Simulation summary

Q: What does transition-state theory on rev-vdW-DF2//r2SCAN+rVV10 give for the reaction O-B(NMe2)2* + H2O → O-B(NMe2)(OH)* + HNMe2 (co-reactant's ligand exchange; following O-H* + B(NMe2)3 → O-B(NMe2)2* + HNMe2; the grafted B is bonded to one O of the surface) on α-cristobalite SiO2(101) with 4.9 single silanols per nm² (1.63 nm² cell) (remark: r2SCAN+rVV10 missed its lab check on barriers; a lower path may exist)?
A: The log10 of the rate of crossing the barrier in s⁻¹ (from the gas at 1 Torr, per free site, 100 °C) is 0.3, the log10 of the rate of crossing the barrier in s⁻¹ (from the gas at 1 Torr, per free site, 200 °C) is 0.6, the log10 of the rate of crossing the barrier in s⁻¹ (from the gas at 1 Torr, per free site, 300 °C) is 0.8, the log10 of the rate of crossing the barrier in s⁻¹ (from the gas at 1 Torr, per free site, 400 °C) is 0.9, the log10 of the rate constant of crossing the barrier in s⁻¹ (from the adsorbed state, 100 °C) is 2.0 and the log10 of the rate constant of crossing the barrier in s⁻¹ (from the adsorbed state, 200 °C) is 4.2.